Simulation summary

Compound & Space group & System & Method & Average nearest-neighbor distance [angstrom] & Extent of the slab's atomic coordinates along the surface normal [angstrom] & Shortest interatomic contact [angstrom] \\
\hline
Cs2SrZn2S4(010) surface & C2/m, #12 & 4.1 Å film & hybrid DFT (HSE06) & 2.527 & 2.626 & 2.166 \\
In2Al3P5 & C2 & (100) surface, 8.9 Å film & DFT-PBEsol & 2.414 & 7.851 & 2.278 \\